First-principles data

Task: estimate the HSE06 result for monoclinic CaPd2P2 [No. 10].
Answer: density of states within about 0.4 eV of the Fermi level 0.255 states/eV per atom